[DD-RSH-CAM] GeSb4S7 (space group P2_1/m), hydrogen interstitial (H(i)): (+/−) level relative to the valence band maximum = 1.17 eV, (+/−) level's depth below the conduction band minimum = 0.43 eV